With DD-r2SCANH with spin-orbit coupling, we obtain for Ca2SnGeTe4 [Cm] a calculated band-gap energy of 0.86 eV. With vdW-DF-cx, we obtain for Tl3(BH4)Cl2 [P3m1] a calculated band-gap energy of 2.41 eV. With PBEsol, we obtain for Pd4ZnAl3 [R-3m] a density of 8.49 g/cm^3 and a N(EF) of 0.35 per eV per atom. With r²SCAN, we obtain for LuPtPb [F-43m] a magnetic moment per atom of 0.00 μB/atom. Calculations on Pb2PoTe [R-3m] with r2SCAN+rVV10 yield a magnetic moment per atom of 0.00 μB/atom. Calculations on CaIn2P2 [P63/mmc] with r2SCAN+rVV10 yield a density of 4.50 g/cm^3, an energy relative to the most stable decomposition products of -68 meV atom⁻¹ and an E_coh of 3.69 eV/atom. With r²SCAN, we obtain for CsNbMoO6 [P41] a maximum longitudinal piezoelectric stress coefficient of 2.85 C/m², a maximum longitudinal piezoelectric coefficient d33 of 30.2 pC/N, a highest longitudinal piezoelectric g constant of 125.7 mV m/N, a largest shear component of the piezoelectric tensor dij of 48.5 pC/N, a hydrostatic piezoelectric coefficient dh of 23.9 pC/N and a highest piezoelectric coupling k² for thickness-longitudinal vibration of 33.3 %. With HSE06, we obtain for SiP2 [P-421m] a calculated band-gap energy of 1.95 eV. In the lab, SiP2 (phase not stated) shows a band gap of 2.0 eV. With r2SCAN, for the best-conducting or the mean polarisation, we obtain for Ca2N [P-3m1] a threshold energy for interband transitions to give ε″ = 1 (most conductive or averaged polarisation) of 2.05 eV and a ħω_p of the lowest plasmon (most conductive polarisation or polarisation average) of 1.51 eV. With r²SCAN, we obtain for LaAlMoO6 [P312] a density of 5.19 g/cm^3 and an E_coh of 6.30 eV/atom. Calculations on TmCuGaO4 [R3m] with r²SCAN yield a formation enthalpy of -2.32 eV/atom. Calculations on Sm3NbO7 [Ama2] with r²SCAN yield a mean atomic volume of 14.1 Å^3/atom. With strained cells' stresses (r2SCAN), we obtain for 2H-LiNbS2 [P63/mmc] (temperature: 300, bands: hse06, carriers: holes, doping: 19) a longitudinal elastic constant cl (input to AMSET) of 169 GPa. With rev-vdW-DF2, we obtain for Zr3Po3I2Cl12 [P2] a calculated band-gap energy of 1.01 eV. Calculations on Na3VS4 [I-43m] with a learned potential, harmonic, on a structure that the potential relaxed and DFT didn't yield a lowest zone-center optical phonon frequency (MLIP, imaginary shown as negative) of 78 1/cm, a highest zone-centre mode wavenumber from an ML force field neglecting LO/TO splitting of 446 1/cm, a minimum phonon frequency over cell-doubling q-points with a machine-learned interatomic potential (negative values denote imaginary frequencies) of -65 1/cm, a most negative phonon frequency (MLIP, 0 if no imaginary modes) of -65 1/cm and a phonon ω_max (MLIP) of 492 1/cm. Calculations on ZrTiB2C [R3m] with r²SCAN yield a density of 5.57 g/cm^3, an energy relative to the most stable decomposition products of 75 meV atom⁻¹, an E_coh of 7.07 eV/atom and a N(EF) of 0.10 per eV per atom.